According to vdW-DF-cx, a neutral W vacancy in WRh5 (P-62m) (36-atom cell) has a density of states within about 0.4 eV of the Fermi level of 1.150 states/eV per atom. At the DFT-PBEsol level, tetragonal iridium oxide (P42/mnm) shows a density of states within about 0.2 eV of the Fermi level of 0.472 states/eV per atom. At the DFT-PBEsol level, the (111) surface of V (Fd-3m) (9.9 Å film) shows a density of states within about 0.2 eV of the Fermi level of 1.000 states/eV per atom. According to DFT-r2SCAN, triclinic Zn4P2Sb3As3 (P1) has a volume of 24.3 Å³ per atom. At the DFT (LDA) level, a neutral germanium vacancy defect (Vac_Ge) (next to 1 Ge, 1 Si and 2 Sn) in monoclinic SnGe5Si8 (Cm) (supercell of 42 atoms) (remark: doubtful) shows a net spin moment of the cell of 0.492 μB and a largest spin moment on one atom of 0.074 μB. At the DFT-HSE06 level, a (100) slab of orthorhombic BaSrCdAs2 (Cmc21) (9.0 Å thin film) shows a mean distance to the nearest neighbour of 2.840 Å, a distance between the film's outermost nuclei of 7.151 Å and a shortest distance between two atoms of 2.621 Å. At the DFT-r2SCAN level, cubic TmNi4In (F-43m) shows a density of states within about 0.4 eV of the Fermi level of 1.334 states/eV per atom, a spin polarisation near the Fermi level of -53.95 % and a largest spin moment on one atom of 1.671 μB. According to DFT-HSE06, indium incorporated on the gallium sublattice (In_Ga) in wurtzite gallium arsenide (sublattice concentration 1/18) has a calculated widest gap near the Fermi level of 1.258 eV and a calculated gap between filled and empty levels of 1.258 eV. Experiment gives undoped GaAs (phase not stated) a band gap of 1.4 eV (cesiated surface). According to DFT-r2SCAN, a film with its surfaces parallel to the (010) planes of Rh3CuZn2 (approximately 13 Å thick, {110} in cubic notation, with silver replacing the outermost copper) has a work function of 4.86 eV. At the DFT-r2SCAN level, indium incorporated on the silver sublattice (In_Ag) in monoclinic AgCuAu2Sn2 (C2/m) (sublattice concentration 1/6) shows a substitution energy of 0.06 eV. At the DFT-HSE06 level, triclinic KRb3Al4As4O2 (P1) shows an energy of mixing from Rb2Al2As2O and K2Al2As2O in the C2/m structure of 1.538 meV/atom. At the optB88-vdW level, rubidium incorporated on the barium sublattice (Rb_Ba) in cubic perovskite BaNbO3 (Pm-3m) (sublattice concentration 1/8) shows a density of states within about 0.4 eV of the Fermi level of 0.265 states/eV per atom.